Simulation summary

Q: What does r2SCAN give for Er1 Fe17 Nd1 in #160 (remark: 4f moments left out)?
A: The E_AFM − EFM at the same geometry is 167.9 meV per magnetic atom, the Δ(E_AFM − EFM) per +1% volumetric strain is 0.65 meV per magnetic atom, the moment magnitude with parallel spin alignment relative to that with antiparallel alignment is 1.04 and the relative volume excess of the ferromagnetic state over the antiparallel spin state is 0.50 %.

Task: estimate the r2SCAN result for Al1 Fe2 Ho1 in #51 (remark: 4f moments left out).
Answer: E_AFM − EFM at the same geometry 3.7 meV per magnetic atom, Δ(E_AFM − EFM) per +1% volumetric strain -0.43 meV per magnetic atom, moment magnitude with parallel spin alignment relative to that with antiparallel alignment 1.01 and relative volume excess of the ferromagnetic state over the antiparallel spin state -0.21 %

Task: estimate the r2SCAN result for Co1 Sc2 Zn1 in #123.
Answer: E_AFM − EFM at the same geometry -18.6 meV per magnetic atom, Δ(E_AFM − EFM) per +1% volumetric strain 0.56 meV per magnetic atom, moment magnitude with parallel spin alignment relative to that with antiparallel alignment 1.05 and relative volume excess of the ferromagnetic state over the antiparallel spin state 0.15 %

Q: What does r2SCAN give for Cr1 Rb2 Se3 in #15?
A: The E_AFM − EFM at the same geometry is 1.8 meV per magnetic atom, the Δ(E_AFM − EFM) per +1% volumetric strain is -0.03 meV per magnetic atom, the moment magnitude with parallel spin alignment relative to that with antiparallel alignment is 1.00 and the relative volume excess of the ferromagnetic state over the antiparallel spin state is -0.01 %.